Calculated properties

## the reaction Ir(acac)(CO)2* → Ir(CO)2* + acac* on Ir(211) precovered with 2.2 Si per nm², 1.82 nm² cell, acac: acetylacetonate
rev-vdW-DF2 results
remark: this method missed its lab check on clean surfaces' barriers; the saddle has no imaginary mode on a rigid slab
activation energy from the adsorbed reactant: 0.75 eV
E_TS − E(gas-phase reactant): -2.63 eV

## reaction HCOOH* → HCO* + OH* on Ru(0001) precovered with 1.3 hfac per nm², 1.59 nm² cell, hfac: hexafluoroacetylacetonate
r2SCAN+rVV10//rev-vdW-DF2 results
remark: the same calculation in rev-vdW-DF2 missed its lab check on clean surfaces' barriers; an adsorbed state may be short-lived
activation energy from the adsorbed reactant: 0.41 eV